{"compound": "Sr₂Nb₂O₇ (strontium pyroniobate)", "space_group": "C2/m, monoclinic", "method": "GGA-PBEsol", "remark": "doubtful", "me* [mₑ]": 1.96}
{"compound": "K₃BiF₆", "space_group": "R3, rhombohedral", "method": "SCAN+rVV10", "formation energy per atom [eV per atom]": -2.83}
{"compound": "K₂MgHfTe₄", "space_group": "I4̄2m, tetragonal", "method": "PET-OMAD-S (machine-learned potential)", "lowest zone-center optical phonon frequency (negative if imaginary) [1/cm]": 54.55}
{"compound": "Ga₂TeS₂", "space_group": "I4₁md, tetragonal", "method": "r2SCAN meta-GGA", "one-third of the trace of the high-frequency dielectric tensor": 5.832, "isotropically averaged refractive index n(λ → ∞)": 2.415, "double refraction (ne − no)": -0.082}
{"compound": "LaAuSi", "space_group": "P6₃/mmc, hexagonal", "method": "WC", "atomic volume [Å^3/atom]": 22.8}
{"compound": "RbK₂TeH", "space_group": "P4/mmm, tetragonal", "method": "DFT-LDA", "calculated direct band gap [eV]": 2.868}
{"compound": "RuAu₅", "space_group": "Cmmm, orthorhombic", "method": "DFT-LDA", "net spin moment [μ_B/atom]": 0.00}
{"compound": "Cu₃Sn₄", "space_group": "C2/m, monoclinic", "system": "+2.25% shear strain between [100] and [010]", "method": "GGA-PBEsol", "near-Fermi-level density of states (DOS, window half-width ≈ 0.2 eV) [states/eV per atom]": 0.350, "E_strained − E_unstrained [meV per atom]": 1.123, "shear stress τ [GPa]": 0.778}